monoclinic IGZO (P2/m, monoclinic), Ga-site Y, ordered cations, ground-state configuration in each charge state
functional: HSE06
remark: not checked against measurements
lowest eigenvalue of the elastic dipole tensor in charge state 0 (positive for lattice expansion): 11.8 eV
median of the three elastic dipole tensor eigenvalues for the defect with charge 0 (positive when the crystal tends to expand): 14.6 eV
P1 in the 0 charge state (elastic dipole principal values ordered P1 ≥ P2 ≥ P3, positive for dilatation of the crystal): 16.0 eV

reaction of HfF₄ with HCl to form HfClF₃ and HF in the gas phase
functional: PW6B95-D3(BJ)//ωB97X-D3(BJ)
remark: the same calculation in ωB97M-V missed its lab check on activation energies; the saddle lies below the separated products
enthalpic barrier at 298 K from infinitely separated reactants along the singlet reaction path: 12.1 kJ mol⁻¹

the gas-phase dissociation Mo(NtBu)Me⁻ → Mo(NtBu) + CH3⁻
functional: ωB97M-V//ωB97X-D3(BJ)
remark: not checked against measurements; a ground state's spin is unsure
0 K dissociation energy: 3.74 eV

wurtzite AlN co-doped with Mg (4.17% of cation sites) and Zr (4.17% of cation sites), unstressed single-domain crystal, disorder represented by a single Al₄₄Mg₂Zr₂N₄₈ quasirandom cell
functional: PBEsol
remark: the same calculation in r2SCAN+rVV10 missed its lab check
piezoelectric coefficient d33: 8.1 pm/V
piezoelectric coefficient d31: -3.2 pm/V
piezoelectric coefficient d15: -3.3 pm/V
effective thin-film piezoelectric constant d33,f, clamped in plane, along c: 5.77 pm/V

a-SiO₂ with OH:Si = 1:6 (Si₃₆O₇₅H₆ cell), one Ar atom, static, min.-energy site, 1 cell, d(center–nearest atom) = 3.38 Å in pristine glass, min. contact d(Ar···O) = 3.40 Å
functional: r2SCAN+rVV10
remark: the glass is a bond-switching model
highest harmonic vibrational wavenumber of the guest in the rigid glass: 60 cm⁻¹
guest harm. vib. freq. (2nd highest, glass fixed): 50 cm⁻¹
3rd highest harmonic frequency of the guest (host atoms fixed): 20 cm⁻¹

aqueous cleavage of the Si-N bond of Si(SiH3)(NH2)2-NHSiH3 (a cluster model of silicon-rich nitride) by water, associative mechanism, in pure water, 3 extra water molecules treated explicitly
functional: LC-ωPBE-D3(BJ)/SMD//B3LYP-D4
remark: this method missed its lab check
Gibbs free energy of the fourth transition state (Si-N bond cleavage) relative to the separated reactants at 25 °C: 14.4 kJ mol⁻¹
free energy of the product complex with respect to the isolated reactants at 25 °C: -33.4 kJ mol⁻¹

MoO(NH)Cl* on the Mo/N-terminated β-Mo₂N(001) surface
functional: optB88-vdW//rev-vdW-DF2
remark: the same calculation in rev-vdW-DF2 missed its lab check
E_f [Mo(s)/HCl(g)/NH₃(g)/H₂O(g)/H₂(g) references]: -3.19 eV

hexagonal CaZn₅ (P6/mmm, hexagonal)
functional: TASK
remark: not checked against measurements
specific Sharvin conductance, (0001) plane: 0.560 ×10¹⁵ S/m²
specific Sharvin conductance, (101̄0) plane: 0.550 ×10¹⁵ S/m²
specific Sharvin conductance, (112̄0) plane: 0.579 ×10¹⁵ S/m²
specific Sharvin conductance, (101̄1) plane: 0.643 ×10¹⁵ S/m²
orientation-averaged ballistic conductance per unit area: 0.614 ×10¹⁵ S/m²